Relaxed structures from a DFT study of these cases:
- dimethylbis(methylcyclopentadienyl)hafnium adsorbed on a full inhibitor layer of acetylacetone (enol) (bound by Hacac → C5H7O2* + ½ H2; 2.7 per nm²) on bare W(110)
- the reaction Hf(MeCp)2Me2 → C14H19Hf* + H* (by C-H scission; Hf(MeCp)2Me2 = dimethylbis(methylcyclopentadienyl)hafnium) at a full inhibitor layer of acetylacetone (enol) (bound by Hacac → C5H7O2* + ½ H2; 2.7 per nm²) on bare W(110)
- the reaction [C5H7O2]* + Hf(MeCp)2Me2 → Me* + [C5H7O2]Hf(MeCp)2Me* (Hf(MeCp)2Me2 = dimethylbis(methylcyclopentadienyl)hafnium) at a full inhibitor layer of acetylacetone (enol) (bound by Hacac → C5H7O2* + ½ H2; 2.7 per nm²) on bare W(110)
- the reaction Hf(MeCp)2Me2 → Hf(MeCp)Me2* + MeCp* (Hf(MeCp)2Me2 = dimethylbis(methylcyclopentadienyl)hafnium) at a full inhibitor layer of acetylacetone (enol) (bound by Hacac → C5H7O2* + ½ H2; 2.7 per nm²) on bare W(110)
- dimethylbis(methylcyclopentadienyl)hafnium adsorbed on a full inhibitor layer of acetylacetone (enol) (bound by Hacac → C5H7O2* + ½ H2; 2.7 per nm²), less one molecule per cell, on bare W(110)
- the reaction Hf(MeCp)2Me2 → C14H19Hf* + H* (by C-H scission; Hf(MeCp)2Me2 = dimethylbis(methylcyclopentadienyl)hafnium) at a full inhibitor layer of acetylacetone (enol) (bound by Hacac → C5H7O2* + ½ H2; 2.7 per nm²), less one molecule per cell, on bare W(110)

They can include metastable forms and reference structures, such as a clean host or a free molecule. Learned potentials proposed many of the starting structures, and made any amorphous part.

A slab (C34H48HfO8W84), relaxed in r2SCAN+rVV10 with the first 42 atoms held:
175
Lattice="12.9382 0 0 -5.9863 11.47 0 0 0 30" pbc="T T F"
W 3.862 0.273 6
W 11.586 0.819 6
W 6.373 1.365 6
W 1.159 1.912 6
W 8.883 2.458 6
W 3.669 3.004 6
W -1.545 3.55 6
W 6.179 4.096 6
W 0.965 4.643 6
W 8.69 5.189 6
W 3.476 5.735 6
W -1.738 6.281 6
W 5.986 6.827 6
W 0.772 7.374 6
W 8.497 7.92 6
W 3.283 8.466 6
W -1.931 9.012 6
W 5.793 9.558 6
W 0.579 10.104 6
W -4.635 10.651 6
W 3.09 11.197 6
W 0 0 8.235
W 7.724 0.546 8.235
W 2.51 1.092 8.235
W 10.235 1.639 8.235
W 5.021 2.185 8.235
W -0.193 2.731 8.235
W 7.531 3.277 8.235
W 2.317 3.823 8.235
W 10.042 4.37 8.235
W 4.828 4.916 8.235
W -0.386 5.462 8.235
W 7.338 6.008 8.235
W 2.124 6.554 8.235
W -3.09 7.101 8.235
W 4.635 7.647 8.235
W -0.579 8.193 8.235
W 7.145 8.739 8.235
W 1.931 9.285 8.235
W -3.283 9.832 8.235
W 4.441 10.378 8.235
W -0.772 10.924 8.235
W 8.669 5.189 10.446
W 0.754 7.374 10.431
W -1.921 8.996 10.447
W 5.782 9.563 10.441
W 3.839 0.279 10.461
W 11.598 0.826 10.453
W 6.368 1.348 10.514
W 1.152 1.894 10.501
W 8.861 2.455 10.467
W 3.654 3.008 10.468
W -1.542 3.53 10.498
W 6.163 4.063 10.494
W 0.945 4.642 10.465
W 3.476 5.714 10.51
W -1.753 6.257 10.465
W 5.981 6.821 10.468
W 8.516 7.923 10.491
W 3.27 8.442 10.458
W 0.601 10.114 10.478
W -4.639 10.63 10.518
W 3.102 11.187 10.452
W 4.44 10.3 12.536
W 2.52 1.033 12.62
W 7.558 3.255 12.634
W -0.385 5.468 12.624
W 7.357 5.966 12.591
W 2.062 6.567 12.643
W -0.572 8.145 12.561
W -0.81 10.891 12.625
W 7.862 0.508 12.714
W 10.206 1.598 12.66
W -0.134 2.774 12.731
W 2.267 3.785 12.718
W 9.978 4.361 12.681
W 4.914 4.954 12.717
W -3.096 7.092 12.681
W 4.672 7.62 12.679
W 7.052 8.693 12.662
W 1.896 9.279 12.671
W -3.165 9.789 12.721
W 4.975 2.105 12.806
W 6.908 11.386 12.83
O 11.997 1.486 14.145
O 7.48 1.897 14.249
O 4.114 3.726 14.15
O -0.635 4.193 14.279
O 4.527 6.39 14.344
O -3.533 8.427 14.317
O 1.487 10.629 14.33
O -3.591 11.171 14.277
C 2.351 5.31 14.619
C 3.143 6.555 14.629
C 0.098 10.68 14.629
C 5.499 0.543 14.747
C 10.7 1.623 14.736
C 6.128 1.877 14.702
C -2.004 4.268 14.693
C 8.023 8.433 14.652
C 10.229 2.993 14.75
C 2.837 3.929 14.772
C 7.423 9.748 14.803
C -4.935 11.091 14.754
H 1.413 5.411 15.161
H -0.078 8.613 15.19
H 4.555 0.533 15.285
H 9.271 3.063 15.258
H 7.915 6.372 15.265
H 6.51 9.711 15.389
H 4.647 11.107 15.515
H -1.804 6.208 15.595
C 7.644 7.367 15.645
H 3.381 8.464 15.591
C -0.366 9.604 15.572
H 6.166 3.797 15.681
H -1.453 9.624 15.652
C 10.342 0.651 15.809
H 0.879 1.511 15.768
H 6.568 7.374 15.82
C 2.946 7.482 15.799
H 9.26 0.65 15.936
C 6.039 2.74 15.934
C -2.155 5.206 15.859
C 0.873 0.449 15.995
H 2.945 2.207 16.047
H 1.882 7.615 15.999
C 2.676 3.262 16.094
H 9.736 5.277 16.154
H 5.089 2.618 16.446
H 1.635 3.339 16.409
H -0.07 0.211 16.482
H 6.842 2.451 16.622
H 8.172 7.517 16.596
H 0.07 9.715 16.572
H 1.684 0.229 16.7
H -1.577 4.844 16.72
H 3.422 7.067 16.698
H 10.8 0.895 16.775
H 3.292 3.756 16.855
H 7.048 0.249 16.998
H 4.431 0.181 17.274
H -2.419 8.959 17.479
H 2.103 9.361 17.744
C 7.524 0.034 17.943
H -3.987 9.53 18.036
C 4.25 0.113 18.336
C 2.101 10.268 18.328
H -0.268 8.172 18.404
C -2.969 9.291 18.36
C 7.721 0.948 19.013
H 7.43 1.988 19.024
C -2.349 10.489 18.999
H 4.99 2.078 19.093
H -3.029 8.454 19.056
C 4.542 1.117 19.297
C -0.075 8.485 19.436
C 2.628 10.418 19.63
H 0.853 7.992 19.748
Hf 0.095 10.695 19.782
H -0.887 8.076 20.047
C 8.411 0.283 20.055
H 3.091 9.64 20.22
C -2.383 10.808 20.376
C 4.146 0.632 20.56
H 9.929 1.292 21.158
H -2.755 10.161 21.157
C 8.919 0.903 21.313
H 4.26 1.14 21.504
H 8.291 1.735 21.632
C 0.372 10.549 22.001
H 8.963 0.18 22.127
H 1.259 9.951 22.24
H -0.495 10.048 22.446
H 6.469 0.035 22.522

A slab (C34H48HfO8W84), relaxed in r2SCAN+rVV10 with the first 42 atoms held:
175
Lattice="12.9382 0 0 -5.9863 11.47 0 0 0 30" pbc="T T F"
W 3.862 0.273 6
W 11.586 0.819 6
W 6.373 1.365 6
W 1.159 1.912 6
W 8.883 2.458 6
W 3.669 3.004 6
W -1.545 3.55 6
W 6.179 4.096 6
W 0.965 4.643 6
W 8.69 5.189 6
W 3.476 5.735 6
W -1.738 6.281 6
W 5.986 6.827 6
W 0.772 7.374 6
W 8.497 7.92 6
W 3.283 8.466 6
W -1.931 9.012 6
W 5.793 9.558 6
W 0.579 10.104 6
W -4.635 10.651 6
W 3.09 11.197 6
W 0 0 8.235
W 7.724 0.546 8.235
W 2.51 1.092 8.235
W 10.235 1.639 8.235
W 5.021 2.185 8.235
W -0.193 2.731 8.235
W 7.531 3.277 8.235
W 2.317 3.823 8.235
W 10.042 4.37 8.235
W 4.828 4.916 8.235
W -0.386 5.462 8.235
W 7.338 6.008 8.235
W 2.124 6.554 8.235
W -3.09 7.101 8.235
W 4.635 7.647 8.235
W -0.579 8.193 8.235
W 7.145 8.739 8.235
W 1.931 9.285 8.235
W -3.283 9.832 8.235
W 4.441 10.378 8.235
W -0.772 10.924 8.235
W 8.669 5.188 10.446
W 0.753 7.374 10.431
W -1.921 8.996 10.447
W 5.782 9.562 10.441
W 3.839 0.279 10.46
W 11.598 0.826 10.453
W 6.368 1.348 10.514
W 1.152 1.895 10.501
W 8.861 2.455 10.467
W 3.654 3.008 10.468
W -1.542 3.529 10.499
W 6.163 4.063 10.494
W 0.945 4.642 10.465
W 3.476 5.714 10.51
W -1.753 6.257 10.466
W 5.981 6.821 10.468
W 8.516 7.923 10.491
W 3.27 8.443 10.458
W 0.6 10.114 10.478
W -4.639 10.63 10.518
W 3.102 11.187 10.452
W 4.438 10.299 12.535
W 2.52 1.031 12.62
W 7.558 3.254 12.634
W -0.385 5.468 12.624
W 7.356 5.966 12.59
W 2.064 6.568 12.642
W -0.572 8.145 12.561
W -0.81 10.892 12.624
W 7.861 0.508 12.714
W 10.205 1.598 12.66
W -0.134 2.773 12.731
W 2.268 3.784 12.719
W 9.978 4.361 12.682
W 4.913 4.955 12.717
W -3.097 7.092 12.681
W 4.671 7.619 12.679
W 7.052 8.695 12.663
W 1.896 9.279 12.671
W -3.165 9.789 12.72
W 4.976 2.106 12.806
W 6.911 11.385 12.828
O 11.997 1.484 14.143
O 4.111 3.726 14.149
O 7.481 1.897 14.251
O -0.637 4.193 14.278
O 4.528 6.389 14.345
O -3.534 8.43 14.317
O 1.485 10.628 14.33
O -3.585 11.173 14.279
C 2.351 5.313 14.619
C 3.146 6.556 14.629
C 0.096 10.681 14.628
C 5.498 0.544 14.746
C 10.701 1.621 14.736
C 6.128 1.877 14.701
C -2.006 4.267 14.693
C 8.021 8.438 14.651
C 10.228 2.99 14.75
C 2.835 3.931 14.773
C 7.423 9.755 14.797
C -4.929 11.097 14.753
H 1.413 5.416 15.161
H -0.08 8.613 15.189
H 4.552 0.535 15.283
H 9.27 3.059 15.258
H 7.916 6.381 15.278
H 6.511 9.721 15.386
H 4.649 11.103 15.51
H -1.805 6.204 15.597
H 3.383 8.466 15.59
H -1.457 9.623 15.646
C -0.37 9.604 15.57
H 6.169 3.797 15.681
C 7.644 7.378 15.651
C 10.343 0.647 15.806
H 0.883 1.518 15.765
H 6.568 7.385 15.826
C 2.948 7.484 15.798
H 9.261 0.645 15.933
C 6.038 2.741 15.933
C -2.156 5.202 15.861
C 0.877 0.456 15.992
H 1.884 7.617 15.998
H 2.946 2.213 16.053
C 2.677 3.268 16.097
H 9.735 5.274 16.155
H 5.086 2.621 16.442
H 1.636 3.346 16.413
H -0.067 0.218 16.478
H 6.837 2.449 16.624
H 8.171 7.536 16.601
H 0.062 9.715 16.572
H 1.687 0.236 16.698
H -1.578 4.839 16.72
H 3.424 7.07 16.697
H 10.801 0.889 16.773
H 3.294 3.765 16.855
H 7.057 0.235 16.985
H 4.443 0.202 17.269
H -2.471 9.035 17.471
H 2.077 9.34 17.758
C 7.533 0.025 17.931
H -4.018 9.572 18.114
C 4.263 0.151 18.331
C 2.093 10.255 18.329
C -2.982 9.344 18.383
H -0.32 8.192 18.455
C 7.748 0.949 18.988
H 7.474 1.994 18.987
C -2.348 10.541 19.008
H 5.027 2.115 19.064
H -2.996 8.495 19.066
C 4.568 1.163 19.279
C -0.1 8.518 19.478
C 2.627 10.414 19.627
H 0.825 8.016 19.78
Hf 0.1 10.73 19.787
C 8.434 0.287 20.034
H -0.907 8.133 20.112
H 3.08 9.637 20.225
C -2.376 10.878 20.381
C 4.167 0.697 20.549
H 9.978 1.278 21.117
H -2.754 10.245 21.171
C 8.959 0.916 21.281
H 4.289 1.216 21.487
H 8.352 1.769 21.587
C 0.383 10.621 22.007
H 8.988 0.207 22.107
H 1.259 10.011 22.253
H 6.502 0.115 22.507
H -0.491 10.146 22.466

A slab (C34H48HfO8W84), relaxed in r2SCAN+rVV10 with the first 42 atoms held:
175
Lattice="12.9382 0 0 -5.9863 11.47 0 0 0 30" pbc="T T F"
W 3.862 0.273 6
W 11.586 0.819 6
W 6.373 1.365 6
W 1.159 1.912 6
W 8.883 2.458 6
W 3.669 3.004 6
W -1.545 3.55 6
W 6.179 4.096 6
W 0.965 4.643 6
W 8.69 5.189 6
W 3.476 5.735 6
W -1.738 6.281 6
W 5.986 6.827 6
W 0.772 7.374 6
W 8.497 7.92 6
W 3.283 8.466 6
W -1.931 9.012 6
W 5.793 9.558 6
W 0.579 10.104 6
W -4.635 10.651 6
W 3.09 11.197 6
W 0 0 8.235
W 7.724 0.546 8.235
W 2.51 1.092 8.235
W 10.235 1.639 8.235
W 5.021 2.185 8.235
W -0.193 2.731 8.235
W 7.531 3.277 8.235
W 2.317 3.823 8.235
W 10.042 4.37 8.235
W 4.828 4.916 8.235
W -0.386 5.462 8.235
W 7.338 6.008 8.235
W 2.124 6.554 8.235
W -3.09 7.101 8.235
W 4.635 7.647 8.235
W -0.579 8.193 8.235
W 7.145 8.739 8.235
W 1.931 9.285 8.235
W -3.283 9.832 8.235
W 4.441 10.378 8.235
W -0.772 10.924 8.235
W 11.597 0.827 10.447
W 8.668 5.188 10.448
W 0.755 7.373 10.433
W -1.919 8.995 10.447
W 5.779 9.566 10.44
W 3.842 0.279 10.467
W 6.368 1.347 10.512
W 1.154 1.894 10.498
W 8.859 2.457 10.463
W 3.654 3.007 10.473
W -1.542 3.532 10.496
W 6.161 4.066 10.492
W 0.945 4.639 10.465
W 3.475 5.714 10.516
W -1.756 6.255 10.467
W 5.983 6.814 10.459
W 8.514 7.923 10.491
W 3.269 8.44 10.466
W 0.601 10.112 10.48
W -4.635 10.633 10.513
W 3.102 11.187 10.451
W 4.437 10.32 12.542
W 2.523 1.018 12.635
W 10.198 1.59 12.643
W 7.556 3.258 12.633
W -0.39 5.466 12.626
W 7.346 5.971 12.591
W -0.575 8.14 12.558
W 7.06 8.699 12.649
W -0.801 10.885 12.633
W 7.852 0.516 12.712
W -0.14 2.766 12.726
W 2.264 3.765 12.724
W 9.975 4.365 12.683
W 4.906 4.967 12.734
W 2.043 6.546 12.656
W -3.101 7.09 12.683
W 4.689 7.615 12.681
W 1.866 9.272 12.691
W -3.152 9.787 12.716
W 4.981 2.109 12.807
W 6.918 11.388 12.8
H 3.686 9.052 13.696
O 12.001 1.477 14.143
O 4.114 3.718 14.15
O 7.496 1.9 14.247
O -0.654 4.184 14.27
O 4.466 6.382 14.344
O -3.532 8.438 14.313
O 1.469 10.646 14.327
O -3.522 11.175 14.299
C 2.313 5.264 14.616
C 3.078 6.524 14.647
C 8.022 8.463 14.634
C 10.702 1.608 14.72
C 6.147 1.897 14.705
C 10.221 2.972 14.749
C -2.022 4.252 14.694
C 7.424 9.798 14.724
C 0.084 10.714 14.653
C -4.886 11.131 14.708
C 5.499 0.58 14.755
C 2.831 3.894 14.776
H 1.371 5.339 15.156
H 4.573 0.577 15.325
H 9.262 3.033 15.254
H 7.927 6.436 15.335
H -0.055 8.681 15.333
H 6.518 9.78 15.32
H 4.639 11.073 15.433
H -1.825 6.185 15.61
H 0.959 1.539 15.741
H 6.284 3.797 15.713
C 7.642 7.442 15.67
H 3.264 8.408 15.688
C -0.348 9.686 15.662
C 10.333 0.606 15.76
H 6.565 7.447 15.84
H -1.433 9.699 15.776
H 9.248 0.606 15.873
C 6.079 2.748 15.945
C -2.17 5.179 15.868
C 2.885 7.396 15.857
C 0.893 0.476 15.952
H 2.995 2.207 16.093
C 2.706 3.257 16.116
H 1.825 7.469 16.104
H 9.722 5.243 16.169
H -0.084 0.281 16.387
H 5.111 2.681 16.429
H 1.671 3.325 16.451
H 8.152 7.644 16.621
H 0.118 9.885 16.634
H 1.656 0.206 16.693
H 10.793 0.806 16.736
H 6.832 2.385 16.654
H -1.587 4.81 16.723
H 3.423 6.964 16.712
H 3.329 3.785 16.848
H 5.024 9.167 17.06
H 2.376 10.375 17.381
H 6.476 10.001 17.868
C 5.544 9.462 17.962
H 8.937 1.438 18.088
C 2.032 10.883 18.273
H 0.977 8.326 18.496
C 8.307 0.753 18.632
H 3.128 8.065 18.729
H -0.526 9.087 18.994
H 11.536 0.884 19.06
C 0.533 8.98 19.247
C 5.049 9.108 19.208
C 1.194 10.321 19.275
C 3.798 8.443 19.483
C 7.677 1.015 19.864
C 11.011 0.917 20.022
H 10.554 1.909 20.104
H 0.584 8.475 20.213
Hf 3.48 10.772 20.301
C 1.001 11.316 20.262
H 7.746 1.932 20.429
C 5.61 9.436 20.501
H 6.54 9.961 20.651
H 11.774 0.847 20.804
C 3.643 8.325 20.877
H 0.433 11.195 21.172
H 2.817 7.858 21.391
C 4.768 8.929 21.499
C 3.118 11.259 22.458
H 8.637 0.769 22.593
H 4.925 9.008 22.562
H 2.48 10.53 22.973
H 4.072 11.276 22.997

A slab (C34H48HfO8W84), relaxed in r2SCAN+rVV10 with the first 42 atoms held:
175
Lattice="12.9382 0 0 -5.9863 11.47 0 0 0 30" pbc="T T F"
W 3.862 0.273 6
W 11.586 0.819 6
W 6.373 1.365 6
W 1.159 1.912 6
W 8.883 2.458 6
W 3.669 3.004 6
W -1.545 3.55 6
W 6.179 4.096 6
W 0.965 4.643 6
W 8.69 5.189 6
W 3.476 5.735 6
W -1.738 6.281 6
W 5.986 6.827 6
W 0.772 7.374 6
W 8.497 7.92 6
W 3.283 8.466 6
W -1.931 9.012 6
W 5.793 9.558 6
W 0.579 10.104 6
W -4.635 10.651 6
W 3.09 11.197 6
W 0 0 8.235
W 7.724 0.546 8.235
W 2.51 1.092 8.235
W 10.235 1.639 8.235
W 5.021 2.185 8.235
W -0.193 2.731 8.235
W 7.531 3.277 8.235
W 2.317 3.823 8.235
W 10.042 4.37 8.235
W 4.828 4.916 8.235
W -0.386 5.462 8.235
W 7.338 6.008 8.235
W 2.124 6.554 8.235
W -3.09 7.101 8.235
W 4.635 7.647 8.235
W -0.579 8.193 8.235
W 7.145 8.739 8.235
W 1.931 9.285 8.235
W -3.283 9.832 8.235
W 4.441 10.378 8.235
W -0.772 10.924 8.235
W 11.598 0.826 10.448
W 8.667 5.189 10.444
W 0.754 7.374 10.433
W -1.92 8.996 10.448
W 5.78 9.566 10.44
W 3.842 0.277 10.468
W 6.369 1.346 10.513
W 1.153 1.893 10.501
W 8.859 2.457 10.464
W 3.654 3.007 10.471
W -1.542 3.531 10.496
W 6.161 4.066 10.491
W 0.944 4.639 10.465
W 3.474 5.714 10.515
W -1.755 6.257 10.465
W 5.982 6.814 10.459
W 8.514 7.923 10.49
W 3.268 8.441 10.467
W 0.601 10.112 10.481
W -4.635 10.633 10.517
W 3.103 11.188 10.452
W 4.442 10.319 12.541
W 2.522 1.021 12.633
W 7.556 3.258 12.633
W -0.391 5.462 12.628
W 7.345 5.969 12.59
W -0.573 8.139 12.558
W 7.063 8.698 12.644
W -0.801 10.887 12.636
W 7.855 0.518 12.714
W 10.202 1.591 12.65
W -0.141 2.766 12.728
W 2.265 3.767 12.719
W 9.977 4.369 12.671
W 4.904 4.965 12.731
W 2.049 6.547 12.651
W -3.101 7.092 12.678
W 4.686 7.609 12.685
W 1.865 9.273 12.692
W -3.15 9.787 12.722
W 4.981 2.108 12.805
W 6.913 11.385 12.814
H 3.685 9.058 13.697
O 4.11 3.716 14.149
O 11.991 1.488 14.154
O 7.498 1.906 14.251
O -0.625 4.19 14.283
O -3.518 8.432 14.318
O 1.469 10.649 14.328
O -3.546 11.173 14.293
O 4.488 6.373 14.357
C 2.319 5.271 14.613
C 3.099 6.522 14.642
C 8.037 8.445 14.63
C 10.688 1.638 14.724
C 6.148 1.904 14.703
C 10.223 3.011 14.729
C -1.996 4.278 14.685
C 7.425 9.768 14.734
C 0.085 10.719 14.658
C -4.906 11.111 14.723
C 5.499 0.586 14.755
C 2.827 3.897 14.77
H 9.264 3.089 15.235
H 1.38 5.358 15.155
H 4.573 0.584 15.326
H 7.964 6.408 15.301
H -0.078 8.687 15.337
H 6.518 9.733 15.33
H 4.598 11.132 15.507
H -1.79 6.214 15.593
C 7.645 7.403 15.639
H 6.292 3.805 15.705
H 3.43 8.351 15.715
C -0.349 9.697 15.672
C 10.323 0.683 15.807
H 0.905 1.502 15.791
C 2.895 7.406 15.84
H 6.562 7.383 15.758
H -1.432 9.726 15.797
C 6.075 2.758 15.94
C -2.146 5.212 15.852
C 0.88 0.433 15.983
H 9.242 0.713 15.955
H 1.836 7.63 15.975
H 2.964 2.192 16.064
C 2.682 3.244 16.1
H 9.745 5.288 16.147
H -0.078 0.193 16.439
H 5.101 2.703 16.415
H 1.642 3.313 16.42
H 8.11 7.602 16.614
H 0.131 9.883 16.64
H 1.663 0.173 16.705
H 6.822 2.394 16.657
H -1.571 4.843 16.712
H 10.816 0.92 16.758
H 3.263 6.918 16.751
H 3.295 3.757 16.851
H 2.758 9.917 17.146
H 5.264 10.047 17.327
H 5.253 7.391 17.71
C 5.582 9.53 18.218
C 2.446 10.054 18.169
C 5.586 8.137 18.415
H 1.151 8.279 18.542
H 9.449 0.48 18.769
H 12.054 0.786 18.863
C 1.582 9.203 18.898
C 2.803 11.132 19.016
H 3.139 6.446 19.322
C 6.118 10.168 19.398
C 12.266 0.056 19.633
C 6.087 7.875 19.718
Hf 3.872 9.12 19.985
H 6.186 6.897 20.163
C 1.391 9.75 20.19
C 3.182 7.006 20.265
C 6.384 9.095 20.333
C 2.153 10.94 20.258
H 12.644 0.413 20.581
H 2.195 6.922 20.728
H 3.889 6.474 20.911
H 8.225 0.111 21.122
H 0.391 8.128 21.178
H -0.499 9.646 21.173
C 0.5 9.21 21.257
H 6.777 9.235 21.328
C 4.092 9.593 22.167
H 0.876 9.444 22.253
H 4.592 10.549 22.36
H 4.688 8.817 22.659
H 3.125 9.631 22.678

A slab (C34H48HfO8W84), relaxed in r2SCAN+rVV10 with the first 42 atoms held:
175
Lattice="12.9382 0 0 -5.9863 11.47 0 0 0 30" pbc="T T F"
W 3.862 0.273 6
W 11.586 0.819 6
W 6.373 1.365 6
W 1.159 1.912 6
W 8.883 2.458 6
W 3.669 3.004 6
W -1.545 3.55 6
W 6.179 4.096 6
W 0.965 4.643 6
W 8.69 5.189 6
W 3.476 5.735 6
W -1.738 6.281 6
W 5.986 6.827 6
W 0.772 7.374 6
W 8.497 7.92 6
W 3.283 8.466 6
W -1.931 9.012 6
W 5.793 9.558 6
W 0.579 10.104 6
W -4.635 10.651 6
W 3.09 11.197 6
W 0 0 8.235
W 7.724 0.546 8.235
W 2.51 1.092 8.235
W 10.235 1.639 8.235
W 5.021 2.185 8.235
W -0.193 2.731 8.235
W 7.531 3.277 8.235
W 2.317 3.823 8.235
W 10.042 4.37 8.235
W 4.828 4.916 8.235
W -0.386 5.462 8.235
W 7.338 6.008 8.235
W 2.124 6.554 8.235
W -3.09 7.101 8.235
W 4.635 7.647 8.235
W -0.579 8.193 8.235
W 7.145 8.739 8.235
W 1.931 9.285 8.235
W -3.283 9.832 8.235
W 4.441 10.378 8.235
W -0.772 10.924 8.235
W 3.842 0.285 10.449
W 11.59 0.82 10.448
W 3.665 3.018 10.447
W 0.741 7.364 10.445
W -1.929 9.002 10.44
W 5.784 9.555 10.436
W 6.375 1.351 10.536
W 1.15 1.907 10.477
W 8.88 2.452 10.503
W -1.533 3.559 10.476
W 6.169 4.059 10.501
W 0.953 4.647 10.468
W 8.678 5.178 10.475
W 3.479 5.728 10.5
W -1.757 6.263 10.473
W 5.985 6.819 10.462
W 8.509 7.923 10.485
W 3.27 8.458 10.467
W 0.602 10.119 10.497
W -4.635 10.637 10.485
W 3.093 11.184 10.466
W 2.493 1.102 12.583
W 10.313 1.639 12.594
W 7.345 5.957 12.601
W 2.075 6.6 12.639
W -3.127 7.126 12.641
W -0.595 8.147 12.567
W 7.052 8.659 12.64
W 4.421 10.338 12.578
W -0.839 10.875 12.625
W -0.222 2.706 12.688
W 7.573 3.229 12.683
W 2.291 3.786 12.651
W 9.997 4.351 12.75
W 4.903 4.964 12.695
W -0.45 5.447 12.727
W 4.653 7.644 12.69
W 1.863 9.265 12.689
W -3.212 9.806 12.732
W 6.948 11.44 12.722
W 7.895 0.525 12.809
W 4.957 2.096 12.786
O 4.071 3.748 14.123
O -3.969 11.219 14.13
O -3.589 8.478 14.329
O 1.382 10.572 14.348
C 9.867 0.326 14.404
O 7.401 1.918 14.354
O -0.213 4.009 14.406
O 4.609 6.409 14.361
C 2.401 5.4 14.625
C 3.238 6.595 14.641
H 4.431 10.83 14.625
C 5.404 0.507 14.721
C 6.016 1.854 14.705
C 2.802 3.991 14.717
C -1.347 4.775 14.681
H 9.441 4.802 14.71
C 7.98 8.426 14.695
C 0.002 10.643 14.65
C -5.277 11.071 14.74
H 10.514 1.117 14.837
C 7.268 9.664 14.822
H 8.969 0.26 15.014
C 10.29 4.124 15.008
H 1.483 5.534 15.182
H 4.468 0.489 15.274
H 8.014 6.354 15.263
H 6.321 9.533 15.341
H -0.185 6.478 15.416
H -0.117 8.63 15.365
H 3.516 8.521 15.564
H 0.608 1.507 15.688
C -1.047 5.871 15.699
C 7.668 7.316 15.66
C -0.406 9.636 15.688
H 5.899 3.7 15.838
H -1.904 6.541 15.788
H 6.593 7.239 15.827
C 3.045 7.558 15.784
H -1.486 9.644 15.836
H 2.689 2.193 15.878
H 7.891 4.103 15.931
C 0.539 0.454 15.954
C 5.744 2.628 15.965
C 2.483 3.26 15.971
H 1.984 7.738 15.963
H 1.415 3.395 16.138
C 9.94 3.594 16.236
H 4.721 2.471 16.285
H 12.483 0.288 16.371
H 8.177 7.484 16.62
H 0.098 9.842 16.644
H 1.28 0.214 16.731
C 8.568 3.863 16.745
H -0.85 5.403 16.674
H 3.492 7.147 16.7
H 6.395 2.254 16.76
H 3.02 3.664 16.839
H 8.397 0.95 16.976
H 4.666 10.995 16.977
O 10.791 3.048 17.081
H 8.168 3.034 17.321
H 8.625 4.726 17.42
H 0.704 2.395 17.682
C 8.928 0.621 17.859
C 4.141 11.335 17.856
C 0.314 2.387 18.685
Hf 10.792 2.054 18.86
H 6.868 2.182 18.996
H -0.23 4.515 19.027
H 0.432 0.236 19.227
C 8.527 0.823 19.198
C 4.487 11.066 19.196
C -0.181 3.5 19.393
C 0.139 1.241 19.492
H 5.34 10.494 19.526
H 8.525 3.648 19.559
H 6.478 0.625 19.713
C 7.24 1.408 19.668
H 10.009 4.534 19.908
C 9.51 0.216 20.025
C 9.531 3.55 19.969
C -0.648 3.039 20.647
C -0.445 1.643 20.724
H 7.336 1.841 20.664
H 9.416 3.321 21.035
H 9.49 0.2 21.105
H -1.09 3.647 21.421
H 6.019 11.228 21.651
C 12.248 0.786 21.923
H 11.435 1.179 22.534
H 0.204 0.751 22.551
